1. Cu5PdS4 [Pmmn]: r²SCAN states at the Fermi level per eV per atom of its element (Cu 3d) 0.28, states at the Fermi level per eV per atom of its element (Pd 4d) 0.88, states at the Fermi level per eV per atom of its element (S 3p) 0.54
2. SnCuY [P6_3mc, hexagonal]: r²SCAN volume 21.5 Å³ per atom
3. PuScCl5 [C2/c, monoclinic]: r2SCAN+rVV10 volume 26.5 Å³ per atom
4. YbSrRb2As2 [P-4m2, tetragonal]: r2SCAN+rVV10 electron density of states mass 0.69 m_e, effective density of conduction states at 300 K 1.4e+19 per cm³, distance to the next conduction band 0.74 eV, distance to the next valence band 0.00 eV
5. Ga2MnHf2 [C2/m, monoclinic]: r²SCAN volume 17.6 Å³ per atom
6. Al3Zn2 [C2/m, monoclinic]: r²SCAN interband ε2 (0.5 eV) 209, interband ε2 (0.75 eV) 128, interband ε2 (1 eV) 83, interband ε2 (1.25 eV) 53, interband ε2 (1.5 eV) 43, interband ε2 (2 eV) 24
7. NiPo2 [P-3m1]: r2SCAN+rVV10 formation energy -0.09 eV per atom
8. ZrSiAs [Pnma]: r²SCAN interband ε2 (0.5 eV) 23, interband ε2 (0.75 eV) 19, interband ε2 (1 eV) 16, interband ε2 (1.25 eV) 12, interband ε2 (1.5 eV) 14, interband ε2 (2 eV) 15